SevenNet-l3i5 (machine-learned potential) gives an isolated sheet of SeTeZr an average in-plane Young's modulus Y2D of 42.92 N/m.
DFT (PBEsol) gives an isolated sheet of lead telluride (PbTe) an average in-plane Young's modulus Y2D of 47.83 N/m.
SevenNet-0 (machine-learned potential) predicts that an isolated sheet of platinum disulfide (PtS2) has an average in-plane Young's modulus Y2D of 34.47 N/m.
PET-OMat-S (machine-learned potential) gives an isolated sheet of boron antimonide (BSb) an average in-plane Young's modulus Y2D of 78.30 N/m.